Crystal; Symmetry; System; Theory; Remark; Result
a-HfO2 with an OH site density of 6.7 sites/nm²; -; "reaction O-H* + HfCl4 → O-HfCl3* + HCl at a full inhibitor layer of pyrrole (bound by pyrrole + OH* → C4H4N* + H2O; 3.3 per nm²), in-plane cell area 1.19 nm²"; rev-vdW-DF2//r2SCAN+rVV10; "not checked against measurements; from a constrained structure, not a true saddle; one patch of a glass that a learned potential made; the true top may be higher"; "transition-state energy referenced to the reactants at infinite separation 0.36 eV; activation energy E_a referenced to the adsorbed state 1.16 eV; increase in TS energy caused by the inhibitor, relative to the uninhibited surface, each at its best site 1.68 eV"
pristine Rh(111); -; "Ru atom (in C8H10O2Ru; bonded to 6 C, and to Rh of the surface) of the adsorbed product of the step Ru(dmbd)(CO)3 → Ru(dmbd)(CO)2* + CO* (dmbd = 2,3-dimethylbutadiene), surface coverage 1.01 nm⁻²"; r2SCAN on r2SCAN+rVV10 geometries; the product may have lower forms; "ground-state Bader charge of Ru 0.58 e; Bader charge on core-ionised Ru, counting the hole's positive charge 0.21 e; gain in QTAIM electron population of the adsorbate due to the core hole (exaggerates the charge transfer) 1.00"
GaN (gallium nitride); No. 186; ordered alloy with scandium at a site fraction x = 1/6 on the gallium sublattice, wurtzite-type, uncharged Ga5ScN6 cell in space group P31m, [0001] tensile loading with all other stresses relaxed to zero; DFT (r2SCAN); -; "volume strain ε_V in tension at ε = 13.9% 9.2 %; volume strain ε_V in tension at ε = 14.5% 9.7 %; volume strain ε_V in tension at ε = 15% 10.2 %; volume strain ε_V in tension at ε = 15.3% 10.6 %; volume strain ε_V in tension at ε = 15.6% 10.9 %; volume strain ε_V in tension at ε = 16.2% 11.8 %"
wurtzite Ga0.75Sc0.25N with Gd on 16.7% of the cation sites; -; stress-free, one quasi-random Ga28Sc12Gd8N48 cell; DFT-LDA; the same calculation in r2SCAN+rVV10 missed its lab check; "high-frequency relative permittivity ε_∞ perpendicular to c 6.55; electronic dielectric constant along [0001] 6.70"
Zr(NEtMe)4 adsorbed on α-cristobalite SiO2(101) with 2.4 OSiMe3 and 2.4 OH per nm²; -; coverage 0.61 per nm², intact; r2SCAN+rVV10; one of several forms of this termination; "net Bader charge of the adsorbate 0.01 e; vacuum energy level shift on adsorption 0.08 eV"
(001) silicon with a nitrided SiO2 dielectric; -; "Si atom (bonded to 1 O at 1.63 Å, 1 F at 1.64 Å and 2 Si at 2.33 to 2.34 Å; bonded to the added F; 1.3 Å into the Si from the interface) at a regular Si-Si bond with added 2 F (charge 0; 1.3 Å into the Si from the interface) in a stack"; HSE06 ΔSCF; "atoms' shifts narrowly missed their lab check; one small model of the interface; the frozen core made Si's shifts 12% too large in test molecules"; ΔBE(Si 2p) vs. the interior mean of defect-free Si 2.13 eV
Ge4Se3S; No. 2; Cu_{i}, alloy with ordered site occupancies; DD-RSH-CAM; "a lower state may be missing; this method missed its lab check"; "highest stable charge q 1 e; minimum stable charge state 0.00 e"
Ta((CH3)3CN)(N(CH3)2)3 adsorbed on Si-terminated TaSi2(10-12); -; -; r2SCAN+rVV10//rev-vdW-DF2; the same calculation in rev-vdW-DF2 missed its lab check on binding energies; "adsorption free energy in the harmonic approximation at 200 °C and 10 Pa -0.71 eV; adsorption free energy in the harmonic approximation at 300 °C and 10 Pa -0.34 eV; adsorption free energy in the harmonic approximation at 400 °C and 10 Pa 0.02 eV"
WSi2 (tungsten disilicide); No. 139; B_{i}, most favorable position, B surrounded by 4 Si and 4 W atoms, supplied by B2H6 decomposition with H2 evolution; PBEsol on rescaled r2SCAN geometries; not checked against measurements; "heat of solution without zero-point correction 2.82 eV; zero-point-corrected dissolution energy (zero-point term from r²SCAN) 2.50 eV"
an isolated pair of neutral S and Zr atoms; -; lowest electronic state found, the interaction energy over the bare nuclei's repulsion; scalar-relativistic r2SCAN; not checked against measurements; "φ(r = 0.5 Å) 0.0658; φ(r = 0.6 Å) 0.0450; φ(r = 0.7 Å) 0.0325; φ(r = 0.8 Å) 0.0241"
α-Al2O3; R-3c; C on Al's site next to C on Al's site, charge +2, Ci symmetry; RPBE at r2SCAN's lattice; -; "C–O separation averaged over 2 neighbouring O atoms around the defect's other C atom 1.297 Å; average distance between one of the two defect C atoms and 2 neighboring O atoms 1.297 Å"
wurtzite ZnO doped with 8.33% Ca on the cation sites; -; film orientation (0001), +1% biaxial strain, Zn44Ca4O48 simulation cell, one quasi-random structure; r2SCAN+rVV10; not checked against measurements; "low-frequency dielectric constant for E ⊥ c, clamped cell 8.71; static dielectric constant parallel to c at constant strain, ε_∥^S 10.04"
single gas-phase pair of neutral Li and Ne atoms; -; pair energy minus the sum of the isolated-atom energies, lowest state found; scalar-relativistic PBE0; not checked against measurements; "two-body interaction energy at 1.2 Å separation 3.416 eV; two-body interaction energy at 1.3 Å separation 2.082 eV; two-body interaction energy at 1.4 Å separation 1.291 eV; two-body interaction energy at 1.5 Å separation 0.824 eV; two-body interaction energy at 1.6 Å separation 0.547 eV; two-body interaction energy at 1.8 Å separation 0.285 eV"
hydrogen interstitial (H_i) in a-InGaZnO4 quenched at a rate of 3 K/ps; -; averaged over samples; DFT (r2SCAN); "a learned potential made the glass; not checked against measurements; the RPA puts such levels lower in energy"; +1/-1 charge-state transition level measured downward from the CBM (each charge at its preferred site, non-hydride configurations excluded at -1) -1.04 eV
isolated Cu adatom on Mo(110) with 25% Zr in the top layer; -; -; RPBE; "the same calculation in r2SCAN+rVV10 missed its lab check on metal adatoms; the added element's arrangement is assumed"; ΔE_ads from the free atom (negative = exothermic) -3.095 eV
wurtzite-structure ZnO with 4.17% cation-site occupancy by gallium and 2.08% charge-compensating metal-site vacancies; -; unstressed single-domain crystal, disorder represented by a single Zn45Ga2O48 quasirandom cell; DFT (PBEsol); not checked against measurements; "e33 1.21 C/m²; e31 -0.72 C/m²; e15 -0.47 C/m²; piezoelectric stress constant e31,f of a clamped thin film -1.33 C/m²"
reaction of adsorbed Ti(NH)Cl3 to give adsorbed Ti(HCl)NCl2 on a slab of TiN(100) terminated by N/Ti; -; -; RPBE//rev-vdW-DF2; the top lies below the separated reactants or products; E_a from the adsorbed reactant 2.13 eV
appearance of Cl⁺ from gaseous RuF2Cl under electron impact (co-products: RuF2 + 2 e⁻); -; -; B2GP-PLYP-D3(BJ)//ωB97X-D3(BJ); not checked against measurements; thermochemical threshold E_th(0 K) 15.27 eV
bare Cu(111) as against amorphous SiO2 with 4.1 × 10¹⁴ OH/cm²; -; "initial uptake of tetrakis(dimethylamido)hafnium after the inhibitor pivalic acid (100 Pa; a full layer wherever it stays), precursor gas at 10 Pa"; transition-state theory on optB88-vdW//r2SCAN+rVV10 (no better than guessing on published processes); "r2SCAN+rVV10 missed its lab check on sticking probabilities; first steps on ideal surfaces, not a film's selectivity; one patch of a glass that a learned potential made; the slab has a lower form; this approach missed its lab check on selectivity; uptake on Cu(111) is rough; uptake on SiO2 may be too high"; log10 of the Cu(111)/SiO2 uptake rate ratio at 250 °C -12.0
TiO2 (anatase, 8 f.u.) with La on 1 of the Ti sites and Cl on 1 of the O sites; -; lowest-energy configuration found, zero stress, space group Cm, ideal anatase axes with a ≤ b; r2SCAN+rVV10; "not checked against measurements; the anatase cell is partly reconstructed; its symmetry isn't settled"; "cell length a 3.740 Å; lattice parameter b 4.216 Å; lattice parameter c 9.897 Å; cell volume divided by the number of formula units 38.91 Å3; maximum deviation of the cell angles from 90° 4.2 deg"
Cu2HfIn; Fm-3m; r2SCAN structure; DFT (r2SCAN); -; ρ₀λ figure of merit in the constant-mean-free-path approximation 12.6 ×10⁻¹⁶ Ω m²
an isolated pair of neutral F and Ar atoms; -; lowest electronic state found, relative to the separate atoms; scalar-relativistic Hartree-Fock; not checked against measurements; "two-body interaction energy at 0.35 Å separation 1066.5 eV; two-body interaction energy at 0.4 Å separation 780.6 eV; two-body interaction energy at 0.45 Å separation 591.2 eV; two-body interaction energy at 0.5 Å separation 453.3 eV; two-body interaction energy at 0.6 Å separation 256.3 eV; two-body interaction energy at 0.7 Å separation 144.3 eV"
wurtzite AlN with Y on 33.3% of the cation sites; -; (0001) film at +3% biaxial strain, one quasi-random Al32Y16N48 cell; DFT-LDA; not checked against measurements; "a-axis lattice parameter 3.424 Å; lattice constant c 4.930 Å"
bond scission of adsorbed CH3CNHCH3 that gives CH3CNHCH2* and H* on ruthenium (10-15); -; -; harmonic transition-state theory on RPBE//rev-vdW-DF2; -; "decadic logarithm of the forward rate coefficient in s⁻¹ at 200 °C 4.1; decadic logarithm of the forward rate coefficient in s⁻¹ at 300 °C 5.5; decadic logarithm of the forward rate coefficient in s⁻¹ at 400 °C 6.5; log10 k_b (s⁻¹ per site, unit coverages) at 300 °C 4.9"
Si(110), with one F on each top Si atom; -; "etch step (*Si)SiF3 → *SiF + SiF2(g) (SiF2 leaving; once the site has reacted with 2 F2), 1.25 nm² cell"; r2SCAN+rVV10; may include the relief of strain in an etched pit; zero-point correction to the reaction energy (to the separated products) -0.10 eV
Mg-doped antipolar orthorhombic Pbca ZrO2 with 3.12% Mg on the cation sites and 1.56% charge-compensating O vacancies on the O sites; -; epitaxially strained to the (001) plane of the polar phase at +1% biaxial strain, in its own lowest-energy orientation, single Zr31MgO63 SQS; HSE06 on r2SCAN+rVV10 geometries; not checked against measurements; calculated bandgap (counting any defect levels) 5.24 eV
4H-silicon carbide; No. 186; Re_{C}, substitutional site 2a, coordination number 4 with Si ligands, mean bond length at the site 1.89 Å; hybrid DFT (HSE06); -; "zero-phonon line for hole capture in charge state 0 1.77 eV; relaxation energy E_rel (hole capture, initial charge 0) 0.40 eV; mean phonon energy ħω for hole capture at q = 0 69 meV; lower bound on the Huang–Rhys factor S for hole capture in charge state 0 5.8; classical activation energy for non-radiative capture of a hole by the defect with charge 0 1.16 eV; emission maximum assuming radiative hole capture by a center of charge 0 1.37 eV"
Si2ON2 (disilicon dinitride oxide); No. 36; Bi_{Si}, optimal growth conditions for doping, Bi at 0 eV and Si at -1.69 eV on a chemical-potential scale where the pure elements are 0; r2SCAN with HSE06 band edges; "not converged with the cell's size; not checked against measurements"; "E_f(q = +1, E_F = E_VBM) 4.75 eV; E_f(q = -1, E_F = E_VBM) 9.06 eV; E_f(q = -2, E_F = E_VBM) 15.07 eV; formation energy with the Fermi level at midgap 5.75 eV"
amorphous In-Ga-Zn oxide (In:Ga:Zn = 4:2:3); -; "In atom (bonded to 5 O; to 6 O without the defect; 2.44 Å from the defect) at an O vacancy (charge +2; the missing O was bonded to 2 In and 1 Zn; nearest metals Zn at 2.0 Å, In at 2.4 Å, In at 2.6 Å, In at 3.1 Å and Zn at 3.1 Å)"; DFT (r2SCAN); "such values missed their lab check, which had only other elements; a learned potential made the glass"; "C_Q(¹¹⁵In) -120 MHz; quadrupole asymmetry parameter η 0.72"
amorphous Si3N4 with surface densities of 4.3 NH2 and 4.3 NH per nm²; -; reaction N-H* + TaCl5 → N-TaCl4* + HCl, 1.16 nm² supercell, gas pressure 10 Pa; transition-state theory on optB88-vdW//r2SCAN+rVV10; "r2SCAN+rVV10 missed its lab check on sticking probabilities; includes a surface proton's move; its edge-sharing tetrahedra may be unusually reactive; one patch of a glass that a learned potential made; the adsorbed by-product has given its proton to another atom; the slab has a lower form"; "log10 of the site-normalised net rate (s⁻¹) at 150 °C, parallel reactions not considered 2.0; log10 of the site-normalised net rate (s⁻¹) at 250 °C, parallel reactions not considered 3.8; log10 of the site-normalised net rate (s⁻¹) at 350 °C, parallel reactions not considered 4.0; log10 of the site-normalised net rate (s⁻¹) at 450 °C, parallel reactions not considered 4.0"
amorphous In-Ga-Zn oxide (In:Ga:Zn = 1:3:6); -; O atom (of those within 4 Å) whose 1s level changes most at an O vacancy (charge +2); HSE06 on r2SCAN geometries; "such values missed their lab check; a learned potential made the glass; some sites aren't minima in HSE06; some sites include a lasting rearrangement of the glass"; size of the quadrupole coupling C_Q of ¹⁷O (mean over the 4 sites where it's bonded to 1 In, 1 Ga and 2 Zn) 2.87 MHz
amorphous Al2O3 film on amorphous In3GaZn2O8; -; model's only O atom bonded to two Ga and one Zn in the amorphous In3GaZn2O8 in a stack; PBEsol on HSE06 geometries; "atoms' shifts narrowly missed their lab check; one small model of the interface"; O 1s binding energy shift in the initial-state approximation, relative to the average binding energy in the interior of the amorphous In3GaZn2O8 -0.13 eV